DFT-PBEsol gives AgCdAlTe3 in Cm (+0.8% biaxial strain in the (001) plane) an average electron effective mass of 0.08 m_0.
DFT-PBEsol predicts that rhombohedral BiBa2SbO6 in No. 148 has an average electron effective mass of 0.37 m_0.
DFT (r2SCAN) predicts that monoclinic Ba2GeF8 in No. 12 has an average electron effective mass of 0.66 m_0.
DFT (r2SCAN) predicts that tetragonal carbon dioxide (CO2) in No. 136 has an average electron effective mass of 0.70 m_0.
DFT (LDA) predicts that orthorhombic CClN in No. 59 (under an applied pressure of 1.5 GPa) has an average electron effective mass of 0.79 m_0.
r2SCAN+D3(BJ) predicts that W3MoSe6Te2 in Pmm2 (+6.75% shear strain between [010] and [001]) has an average electron effective mass of 0.59 m_0.
WC predicts that tetragonal SnMg2GeP4 in No. 82 (remark: doubtful) has an average electron effective mass of 0.21 m_0.
hybrid DFT (HSE06) gives trigonal CdBe4Te5 in No. 156 an average electron effective mass of 0.64 m_0.
mBJ gives monoclinic CdZn2Mg3S3Se3 in No. 8 an average electron effective mass of 0.27 m_0.
DFT (r2SCAN) gives monoclinic AgScBaSe3 in No. 11 (+1.6% biaxial strain parallel to (001)) an average electron effective mass of 0.57 m_0.
DFT (r2SCAN) gives monoclinic Pb8S5Se3 in No. 8 (ordered, space group Cm, 42% unlike pairs) (remark: doubtful) an average electron effective mass of 0.16 m_0.
DFT-PBEsol gives tetragonal Y2SeO6 in No. 121 (-3% biaxial (110) strain at constant perpendicular cell length) an average electron effective mass of 0.76 m_0.
DFT (r2SCAN) predicts that monoclinic Al5GaP4As2 in No. 8 (-2% biaxial strain parallel to (001)) (remark: doubtful) has an average electron effective mass of 0.39 m_0.
r2SCAN+D3(BJ) gives monoclinic BiBa2Sb3O8 in No. 8 an average electron effective mass of 2.14 m_0.
DFT-PBEsol gives monoclinic SnCa2Ba4GeTe8 in No. 12 (shear strain of +3% between the [001] and [010] directions) an average electron effective mass of 0.40 m_0.
r2SCAN-L predicts that trigonal HgGeTeO6 in No. 149 has an average electron effective mass of 0.21 m_0.
GFN1-xTB (tight binding) gives orthorhombic B8P6SbAs in No. 38 (-3.6% uniaxial deformation along [001]) an average electron effective mass of 0.51 m_0.
DFT-PBEsol predicts that tetragonal AlBiLa2O6 in No. 87 has an average electron effective mass of 0.91 m_0.
DFT-PBEsol predicts that rhombohedral WY6S12 in No. 148 (-2.4% biaxial (0001) strain at constant perpendicular cell length) has an average electron effective mass of 0.59 m_0.
DFT-PBEsol gives rhombohedral Na2CsSb in No. 166 an average electron effective mass of 0.09 m_0.
vdW-DF-cx gives tetragonal MoSrS4 in No. 141 (+4.5% biaxial (001) strain at constant perpendicular cell length) an average electron effective mass of 0.65 m_0.
DFT-PBEsol predicts that YScAl4N6 in Pm has an average electron effective mass of 0.32 m_0.
r2SCAN+D4 gives monoclinic C22H14N2O2S in No. 15 (+1.6% biaxial (100) strain at constant perpendicular cell length) (remark: doubtful) an average electron effective mass of 4.12 m_0.
r2SCAN+rVV10 predicts that monoclinic C2BiO3 in No. 12 (remark: doubtful) has an average electron effective mass of 2.47 m_0.